formula  symmetry  case  measured  method  computed band gap [eV]
Ti2AlC  R3m  -  Ti2AlC (MAX phase): band gap = 0 eV (metallic, no gap)  PBEsol+DMFT  0.00
F3 O1 W1  Cmcm  -  -  HISS+SOC  0.00
SrPdH4  Immm  +1.5% shear strain between [001] and [100]  -  HSE06 hybrid DFT  2.34
stannite Cu2CdSiTe4  I-42m  +1.5% biaxial strain in the (001) plane, other dimensions held  -  HSE06 hybrid DFT  1.18
N1 Ti1  P-62m  at the lattice parameters of TiO  unstrained N1 Ti1 (phase not stated): band gap = 0 eV (metallic, no gap)  HSE06 hybrid DFT  0.00
Mg1 Rh1 Zn1  Imma  -  -  HSE06 hybrid DFT  0.00
Ni1 O6 Si1 Y2  R-3  -  -  DD-r2SCANH  6.36
Hg1 S4 Zn3  Cm  1 GPa  -  r2SCANh  2.26
Ba2TlInBr5Cl  P1  -  -  DFT-LDA  3.31
Sn1 Te1  Cmc21  -  Sn1 Te1 (rock salt): band gap = 0.18 eV (300 K, direct)  HSEsol  0.52
Cs1 K2 O8 P2 Sc1  P-3m1  -  -  HSE06 hybrid DFT  6.19
VSTe  P-6m2  -  -  LDA (VWN)  0.00
Mo1 Ni1 Ru2  P-6m2  1.5 GPa  -  DFT (PBEsol)  0.00
LuHOSe  P21/m  -  -  CAM-B3LYP  6.00
Al3 B1 P4  Amm2  at the lattice parameters of Ga3BP4  -  DFT (PBEsol)  0.79
Na2InYIBr5  P1  -  -  HSE06 hybrid DFT  3.94
CdMg4S4Se  I-4m2  -4.5% biaxial strain in the (110) plane  -  r2SCAN+D4  3.17
C3 I1 N1  P21/m  -  -  DFT-LDA  2.63
CsNaLiTaS4  I-4  at 3 GPa  -  HSE06 hybrid DFT  3.54
Cu4 Ni1 Sn1  F-43m  -  -  HSE06 hybrid DFT  0.00
Si1 Ta1 Ti1  Fmmm  -  -  HSE06 hybrid DFT  0.00
Nb6CN5  P-31m  -  -  HSE12  0.00
C1 Cu1 N1  P6mm  at the lattice parameters of AuCN  -  rev-vdW-DF2  1.41
Te1 Y2 Zn2  P-6m2  -  -  HSE06 hybrid DFT  0.00